orthorhombic Nb8Ca4Sr2BaKO24 (space group Pmmm) | r²SCAN | volume: 12.8 Å³ per atom